Simulation summary

| Crystal | System | Theory | Remark | log10(r_net / s⁻¹) per site at 150 °C, competing reactions neglected | log10(r_net / s⁻¹) per site at 250 °C, competing reactions neglected | log10(r_net / s⁻¹) per site at 350 °C, competing reactions neglected |
|---|---|---|---|---|---|---|
| amorphous HfO2 with 6.7×10¹⁴ OH/cm² | reaction [C6H6O3P]* + HfCl4 → Cl* + [C6H6O3P]HfCl3* at a full inhibitor layer of phenylphosphonic acid (bound by PhPO3H2 + OH* → PC6H5O3* + H* + H2O; 3.3 per nm²), in-plane cell area 1.19 nm², pressure of the gas 10 Pa | transition-state theory on optB88-vdW//r2SCAN+rVV10 | not checked against measurements; from a constrained structure, not a true saddle; in the adsorbed product the ligand only bridges to the surface; one patch of a glass that a learned potential made; the product can fall back, so it assumes a further step that takes 1 s; the top may be a constrained point on the way into the layer; the top of the way in, as none of the reaction's own was located; with estimated vibrations | 2.2 | -1.0 | -3.2 |